{"compound": "WMo", "space_group": "Fd-3m", "method": "EAM (force field)", "longitudinal sound velocity vl (polycrystalline) [km s⁻¹]": 5.696, "transverse acoustic velocity vT in polycrystalline form [km s⁻¹]": 3.071, "θD^el [K]": 406.2}